Calculated properties

- In5SnO8 (F-43m): r2SCAN+rVV10 net magnetic moment μ 0.00 Bohr magnetons per atom
- TiMoB4 (P6/mmm): r2SCAN heat of formation -0.71 eV/atom
- NaAl4W3Re4O27 (Pc): r2SCAN lowest of the three principal plasma energies 0.00 eV, intermediate-to-maximum principal plasma frequency ratio 0.98, solar absorptivity of a planar surface 47 %, daylight transmittance at a film thickness of 10 nm 97 %, −ε1/ε2 at 633 nm 0.00, reflectance R at λ = 633 nm 24 %
- Al8Si15As9 (P3m1): r2SCAN V/N 21.7 Å³/atom
- WMoO4 (P-6m2): r2SCAN+U V/N 11.9 Å³/atom
- LiLaCu2O4 (I4/mmm): r2SCAN+U G-modulus 66 GPa, modulus of elasticity 171 GPa
- ZnIn2SnN4 (Pmn21): r2SCAN+rVV10 G-modulus 61 GPa, modulus of elasticity 161 GPa
- distorted perovskite calcium hafnium sulfide, wavelength: 248: HSE06 with independent particles HSE06 absorption coefficient at 248 nm 84.09 per μm, electronic dielectric constant ε∞ (HSE06, IPA) 6.84
- Ti8C4Bi (C2/m): r2SCAN theoretical density 5.89 g/cc, energy relative to competing phases 25 meV per atom, E_coh 6.13 eV/atom, DOS(EF) 0.52 per eV per atom
- GeIr2S3 (100) (P21): r2SCAN+rVV10 surface energy per unit area 1.17 J/m²
- Ta5W2Mo2B2 (170) (Cmmm): r2SCAN work function φ 4.60 eV
- Ta2WSi6 (107) (I4/mmm): r2SCAN+rVV10 surface energy per unit area 2.53 J/m²